Calculated properties

Ca2AgOsO6 [R3]; DFT (r2SCAN); 4d orbital population per Ag atom (occupied states) 9.7; mean energy of the filled silver 4d states measured from the Fermi level -2.98 eV; 5d orbital population per Os atom (occupied states) 4.9; mean energy of the filled osmium 5d states measured from the Fermi level -6.19 eV; 2p orbital population per O atom (occupied states) 5.0; mean energy of the filled oxygen 2p states measured from the Fermi level -3.78 eV
tetragonal Ti$_3$Si [P4$_2$/n]; DFT (r2SCAN); 3d orbital population per Ti atom (occupied states) 2.9; mean energy of the filled titanium 3d states measured from the Fermi level -1.26 eV; 3p orbital population per Si atom (occupied states) 3.3; mean energy of the filled silicon 3p states measured from the Fermi level -2.95 eV
orthorhombic Nb$_5$Cu [Cmmm]; DFT (r2SCAN); 4d orbital population per Nb atom (occupied states) 4.3; mean energy of the filled niobium 4d states measured from the Fermi level -1.85 eV; 3d orbital population per Cu atom (occupied states) 9.6; mean energy of the filled copper 3d states measured from the Fermi level -3.32 eV
Nd3NiAlS7 [P63]; DFT (r2SCAN); 5d orbital population per Nd atom (occupied states) 1.8; 3d orbital population per Ni atom (occupied states) 8.5; barycentre of the filled part of the Ni 3d band referenced to the valence band edge E$_v$ -2.18 eV; 3p orbital population per Al atom (occupied states) 1.6; 3p orbital population per S atom (occupied states) 4.8; barycentre of the filled part of the S 3p band referenced to the valence band edge E$_v$ -2.30 eV
orthorhombic La$_3$Rh$_2$Zn$_2$Si$_4$ [Immm]; DFT (r2SCAN); 5d orbital population per La atom (occupied states) 2.1; mean energy of the filled lanthanum 5d states measured from the Fermi level -2.64 eV; 4f orbital population per La atom (occupied states) 0.2; mean energy of the filled lanthanum 4f states measured from the Fermi level -1.62 eV; 4d orbital population per Rh atom (occupied states) 8.4; mean energy of the filled rhodium 4d states measured from the Fermi level -2.51 eV
triclinic C$_7$H$_9$BrClNO$_4$ [P$\bar{1}$]; r2SCAN+rVV10; 2p orbital population per C atom (occupied states) 2.8; barycentre of the filled part of the C 2p band referenced to the valence band edge E$_v$ -4.44 eV; 1s orbital population per H atom (occupied states) 0.6; barycentre of the filled part of the H 1s band referenced to the valence band edge E$_v$ -5.79 eV; 2p orbital population per O atom (occupied states) 4.7; barycentre of the filled part of the O 2p band referenced to the valence band edge E$_v$ -3.68 eV
monoclinic CsTlO [C2/m]; r2SCAN+rVV10; 5p orbital population per Cs atom (occupied states) 5.9; barycentre of the filled part of the Cs 5p band referenced to the valence band edge E$_v$ -8.55 eV; 6s orbital population per Tl atom (occupied states) 1.5; barycentre of the filled part of the Tl 6s band referenced to the valence band edge E$_v$ -4.30 eV; 6p orbital population per Tl atom (occupied states) 1.1; barycentre of the filled part of the Tl 6p band referenced to the valence band edge E$_v$ -1.92 eV
monoclinic Ta$_2$Nb$_2$C$_3$ [C2/m]; DFT (r2SCAN); 5d orbital population per Ta atom (occupied states) 3.8; mean energy of the filled tantalum 5d states measured from the Fermi level -3.68 eV; 4d orbital population per Nb atom (occupied states) 4.0; mean energy of the filled niobium 4d states measured from the Fermi level -4.02 eV; 2p orbital population per C atom (occupied states) 3.3; mean energy of the filled carbon 2p states measured from the Fermi level -4.85 eV
La2MgSnN [P4/mmm]; DFT (r2SCAN); 5p orbital population per Sn atom (occupied states) 3.1; mean energy of the filled tin 5p states measured from the Fermi level -2.00 eV; 2p orbital population per N atom (occupied states) 4.2; mean energy of the filled nitrogen 2p states measured from the Fermi level -3.39 eV
monoclinic InPuBr$_4$ [C2/c]; r2SCAN+U; 5s orbital population per In atom (occupied states) 1.9; barycentre of the filled part of the In 5s band referenced to the valence band edge E$_v$ -2.21 eV; 5p orbital population per In atom (occupied states) 0.8; 6d orbital population per Pu atom (occupied states) 1.8; 5f orbital population per Pu atom (occupied states) 5.2; barycentre of the filled part of the Pu 5f band referenced to the valence band edge E$_v$ -0.99 eV
tetragonal La$_2$RhAgC [P4/mmm]; DFT (r2SCAN); 4d orbital population per Ag atom (occupied states) 9.8; mean energy of the filled silver 4d states measured from the Fermi level -5.13 eV; 2p orbital population per C atom (occupied states) 3.1; mean energy of the filled carbon 2p states measured from the Fermi level -3.20 eV
tetragonal Mg$_2$Co$_5$GaB$_2$ [P4/mbm]; DFT (r2SCAN); 3d orbital population per Co atom (occupied states) 8.0; mean energy of the filled cobalt 3d states measured from the Fermi level -1.66 eV; 4s orbital population per Ga atom (occupied states) 1.2; mean energy of the filled gallium 4s states measured from the Fermi level -7.23 eV; 4p orbital population per Ga atom (occupied states) 2.7; mean energy of the filled gallium 4p states measured from the Fermi level -3.67 eV
triclinic RaSr$_3$Co$_4$O$_{12}$ [P1]; r2SCAN+U; 3d orbital population per Co atom (occupied states) 6.9; barycentre of the filled part of the Co 3d band referenced to the valence band edge E$_v$ -3.34 eV; 2p orbital population per O atom (occupied states) 5.0; barycentre of the filled part of the O 2p band referenced to the valence band edge E$_v$ -2.34 eV
monoclinic Sr$_2$Mg$_3$H$_{10}$ [C2/m]; DFT (r2SCAN); 1s orbital population per H atom (occupied states) 1.7; barycentre of the filled part of the H 1s band referenced to the valence band edge E$_v$ -2.33 eV
BiMnSbO6 [P42nm]; r2SCAN+U; 5s orbital population per Sb atom (occupied states) 0.7; mean energy of the filled antimony 5s states measured from the Fermi level -9.43 eV; 5p orbital population per Sb atom (occupied states) 1.1; mean energy of the filled antimony 5p states measured from the Fermi level -6.07 eV; 2p orbital population per O atom (occupied states) 5.0; mean energy of the filled oxygen 2p states measured from the Fermi level -4.00 eV
cubic CoSbTe [P2$_1$3]; DFT (r2SCAN); 5s orbital population per Te atom (occupied states) 1.8; barycentre of the filled part of the Te 5s band referenced to the valence band edge E$_v$ -11.63 eV; 5p orbital population per Te atom (occupied states) 4.2; barycentre of the filled part of the Te 5p band referenced to the valence band edge E$_v$ -3.49 eV
monoclinic La$_6$Ga$_{11}$NbO$_{28}$ [C2]; DFT (r2SCAN); 5d orbital population per La atom (occupied states) 1.1; barycentre of the filled part of the La 5d band referenced to the valence band edge E$_v$ -2.25 eV; 4f orbital population per La atom (occupied states) 0.2; barycentre of the filled part of the La 4f band referenced to the valence band edge E$_v$ -1.45 eV; 4s orbital population per Ga atom (occupied states) 0.5; barycentre of the filled part of the Ga 4s band referenced to the valence band edge E$_v$ -5.08 eV
monoclinic LaCuAu$_2$ [C2/c]; DFT (r2SCAN); 5d orbital population per Au atom (occupied states) 9.6; mean energy of the filled gold 5d states measured from the Fermi level -4.74 eV
Tl4CaU3O12 [Im-3m]; DFT (r2SCAN); 6s orbital population per Tl atom (occupied states) 1.8; barycentre of the filled part of the Tl 6s band referenced to the valence band edge E$_v$ -2.82 eV; 6p orbital population per Tl atom (occupied states) 0.5; barycentre of the filled part of the Tl 6p band referenced to the valence band edge E$_v$ -2.86 eV; 6d orbital population per U atom (occupied states) 1.8; barycentre of the filled part of the U 6d band referenced to the valence band edge E$_v$ -3.76 eV
triclinic C$_{16}$H$_{12}$BrClO$_2$S [P$\bar{1}$]; r2SCAN+rVV10; 2p orbital population per C atom (occupied states) 2.7; barycentre of the filled part of the C 2p band referenced to the valence band edge E$_v$ -4.80 eV; 1s orbital population per H atom (occupied states) 0.7; barycentre of the filled part of the H 1s band referenced to the valence band edge E$_v$ -5.34 eV; 2p orbital population per O atom (occupied states) 4.4; barycentre of the filled part of the O 2p band referenced to the valence band edge E$_v$ -3.98 eV
tetragonal Sr$_3$Ca$_{12}$La [P4/mmm]; DFT (r2SCAN); 5d orbital population per La atom (occupied states) 3.0; mean energy of the filled lanthanum 5d states measured from the Fermi level -0.75 eV; 4f orbital population per La atom (occupied states) 0.037
monoclinic Tl$_3$AcSb$_2$Te$_6$ [C2/m]; r2SCAN+rVV10; 6s orbital population per Tl atom (occupied states) 1.9; barycentre of the filled part of the Tl 6s band referenced to the valence band edge E$_v$ -4.82 eV; 6p orbital population per Tl atom (occupied states) 1.1; 6d orbital population per Ac atom (occupied states) 1.9; 5f orbital population per Ac atom (occupied states) 0.4; barycentre of the filled part of the Ac 5f band referenced to the valence band edge E$_v$ -3.46 eV
tetragonal Sr$_2$MnO$_3$Cl [P4/nmm]; r2SCAN+U; 3d orbital population per Mn atom (occupied states) 5.0; mean energy of the filled manganese 3d states measured from the Fermi level -3.97 eV; 2p orbital population per O atom (occupied states) 5.2; mean energy of the filled oxygen 2p states measured from the Fermi level -3.03 eV; 3p orbital population per Cl atom (occupied states) 5.7; mean energy of the filled chlorine 3p states measured from the Fermi level -3.98 eV
monoclinic C$_6$H$_2$N$_{10}$O$_{10}$ [P2$_1$/c]; r2SCAN+rVV10; 2p orbital population per N atom (occupied states) 2.7; barycentre of the filled part of the N 2p band referenced to the valence band edge E$_v$ -5.14 eV
hexagonal TlPuS$_2$ [P6$_3$/mmc]; r2SCAN+rVV10; 3p orbital population per S atom (occupied states) 4.5; barycentre of the filled part of the S 3p band referenced to the valence band edge E$_v$ -3.25 eV
cubic Sr$_2$YBiO$_6$ [Fm$\bar{3}$m]; DFT (r2SCAN); 2p orbital population per O atom (occupied states) 5.1; barycentre of the filled part of the O 2p band referenced to the valence band edge E$_v$ -1.58 eV
monoclinic K$_2$Sc$_2$HfSe$_6$ [C2/m]; r2SCAN+rVV10; 3p orbital population per K atom (occupied states) 6.0; barycentre of the filled part of the K 3p band referenced to the valence band edge E$_v$ -13.73 eV; 3d orbital population per Sc atom (occupied states) 1.6; 5d orbital population per Hf atom (occupied states) 2.6; 4p orbital population per Se atom (occupied states) 4.8; barycentre of the filled part of the Se 4p band referenced to the valence band edge E$_v$ -2.20 eV
lead(II) tungstate-III [P2$_1$/c]; DFT (r2SCAN); 6s orbital population per Pb atom (occupied states) 1.9; barycentre of the filled part of the Pb 6s band referenced to the valence band edge E$_v$ -5.21 eV; 6p orbital population per Pb atom (occupied states) 0.8; barycentre of the filled part of the Pb 6p band referenced to the valence band edge E$_v$ -3.32 eV; 5d orbital population per W atom (occupied states) 3.1; barycentre of the filled part of the W 5d band referenced to the valence band edge E$_v$ -4.25 eV
orthorhombic HfNb$_2$Mo [Immm]; DFT (r2SCAN); 5d orbital population per Hf atom (occupied states) 2.9; mean energy of the filled hafnium 5d states measured from the Fermi level -1.74 eV; 4d orbital population per Nb atom (occupied states) 4.2; mean energy of the filled niobium 4d states measured from the Fermi level -1.73 eV; 4d orbital population per Mo atom (occupied states) 5.4; mean energy of the filled molybdenum 4d states measured from the Fermi level -1.76 eV
orthorhombic Y$_2$CuSn$_3$ [Fmmm]; DFT (r2SCAN); 5p orbital population per Sn atom (occupied states) 3.0; mean energy of the filled tin 5p states measured from the Fermi level -3.23 eV
cubic ScZrRhPd [F$\bar{4}$3m]; DFT (r2SCAN); 3d orbital population per Sc atom (occupied states) 1.7; mean energy of the filled scandium 3d states measured from the Fermi level -2.65 eV; 4d orbital population per Zr atom (occupied states) 2.9; mean energy of the filled zirconium 4d states measured from the Fermi level -2.77 eV; 4d orbital population per Rh atom (occupied states) 8.4; mean energy of the filled rhodium 4d states measured from the Fermi level -2.98 eV
orthorhombic Ba$_2$MgGa$_2$ [Immm]; DFT (r2SCAN); 5p orbital population per Ba atom (occupied states) 6.0; mean energy of the filled barium 5p states measured from the Fermi level -14.18 eV; 4s orbital population per Ga atom (occupied states) 1.6; mean energy of the filled gallium 4s states measured from the Fermi level -5.70 eV; 4p orbital population per Ga atom (occupied states) 3.1; mean energy of the filled gallium 4p states measured from the Fermi level -1.33 eV